First-principles data

RPA, on RPBE's structures run on monoclinic Ti₂Ir₂PtZn(310) slab in C2/m, #12, sites: 2 finished: ΔE_ads of CO at the RPA level = -1.49 eV
RPA, on RPBE's structures run on TiRh3Al2 in Cmme, (001) surface, sites: 2 finished: ΔE_ads of CO at the RPA level = -0.92 eV
the study of adsorption in the RPA (on RPBE's orbitals and r²SCAN's structures) run on monoclinic Zr₅Ir₃Au₇(001) slab in Cm, #8, sites: 2 finished: ΔE_ads of CO at the RPA level = -1.67 eV
RPA, on RPBE's structures run on ThCr2Si2-type YIr₂Si₂(001) slab, sites: 2 finished: ΔE_ads of CO at the RPA level = -1.12 eV
RPA, on RPBE's structures run on tetragonal Rh₆InAl₄Sn(001) slab in P4/mmm, #123 finished: ΔE_ads of CO at the RPA level = -1.70 eV
RPA, on RPBE's structures run on Ti3CoNi2Ga3 in P-6, (0001) surface, sites: 2 finished: ΔE_ads of CO at the RPA level = -2.59 eV
RPA, on RPBE's structures run on tetragonal PaPdGa₄Ge(001) slab in P4/mmm, #123, sites: 2 finished: ΔE_ads of CO at the RPA level = -0.70 eV
RPA, on RPBE's structures run on orthorhombic NbGaGe(010) slab in Cmcm, #63, sites: 2 finished: ΔE_ads of CO at the RPA level = -0.97 eV
RPA, on RPBE's structures run on Ni3InAs in Pbcm, (100) surface finished: ΔE_ads of CO at the RPA level = -1.04 eV
RPA, on RPBE's structures run on orthorhombic ZrNbGa₄(001) slab in Cmcm, #63, sites: 2 finished: ΔE_ads of CO at the RPA level = -1.38 eV
RPA, on RPBE's structures run on tetragonal ScPt₅Ga₂(001) slab in I4/mmm, #139, sites: 2 finished: ΔE_ads of CO at the RPA level = -0.06 eV
RPA, on RPBE's structures run on Ba2PdGeSi2 in Pmm2, (111) surface, sites: 2 finished: ΔE_ads of CO at the RPA level = -0.71 eV
RPA, on RPBE's structures run on tetragonal Sc₃Ti₄WN₈(110) slab in I4/mmm, #139 finished: ΔE_ads of CO at the RPA level = -1.12 eV
RPA, on RPBE's structures run on Zr3AlC2 MAX phase in P63/mmc, (0001) surface finished: ΔE_ads of CO at the RPA level = -2.50 eV
RPA, on RPBE's structures run on rhombohedral Pt₃Ag(0001) slab in R3̄m, #166 finished: ΔE_ads of CO at the RPA level = -1.25 eV
RPA, on RPBE's structures run on tetragonal CaAu₅Al(110) slab in I4̄m2, #119 finished: ΔE_ads of CO at the RPA level = -0.31 eV